orthorhombic Cu4Ga4La3 [Immm, orthorhombic] by r2SCAN -> net magnetization 0.00 μ_B/atom
NaLa(SO4)2 [P-1] by r2SCAN+rVV10 -> net magnetization 0.00 μ_B/atom
TaNb2C2 [R-3m] by r2SCAN -> net magnetization 0.00 μ_B/atom
trigonal FeLaO6Te [P-31c, trigonal] by r2SCAN -> net magnetization 0.00 μ_B/atom
cubic Ba2IrO6Si [Fm-3m, cubic] by r2SCAN (remark: the magnetic order is undecided) -> net magnetization 0.10 μ_B/atom
orthorhombic O2SrZn [Pmc2_1, orthorhombic] by HSE06 -> net magnetization 0.00 μ_B/atom
KSiH3 [Pnma] by HSE06+D3 -> net magnetization 0.00 μ_B/atom
monoclinic Au3NaO4 [P2_1/c, monoclinic] by r2SCAN -> net magnetization 0.00 μ_B/atom